Calculated properties

* methylated amorphous SiO2 as a model for SiOCH, with 2.8 Si–CH3 nm⁻² and 1.4 OH nm⁻², reaction O-[C3H9Si]* + Hf(NMe2)4 → O-Hf(NMe2)3* + [C3H9Si]NMe2 (Hf(NMe2)4 = tetrakis(dimethylamido)hafnium) at a full inhibitor layer of (dimethylamino)trimethylsilane (bound by SiMe3(NMe2) + H* → SiC3H9* + C2H7N; 0.7 per nm²), 1.45 nm² cell, gas at 10 Pa: transition-state theory on ωB97M-V//r²SCAN+rVV10 (remark: not checked against measurements; an unconfirmed saddle; one patch of a glass that a learned potential made; the slab may have a lower form; with estimated vibrations) log10 of the net turnover frequency in s⁻¹ at 150 °C, neglecting competing reactions -10.9, log10 of the net turnover frequency in s⁻¹ at 250 °C, neglecting competing reactions -9.9, log10 of the net turnover frequency in s⁻¹ at 350 °C, neglecting competing reactions -9.1